Compound	Space group	Case	Functional	Remark	Result
Zr₄TaNbSi₄	No. 83	-	DFT (LDA)	-	E_form -0.92 eV/atom
CaRuPd₂Ga₄	No. 166	-	r2SCAN+SOC	-	N(E) within ~0.4 eV of EF 0.382 states/eV per atom
SrPd2In	R-3m	(11-20) surface, 11.5 Å film	HSE12s+SOC	doubtful: it includes the strain energy of another functional's geometry	surface energy σ 0.88 J/m2
TaIrCoAl	No. 99	Hf_{Ta}, 1 in 8	DFT-PBEsol	-	substitutional energy -0.17 eV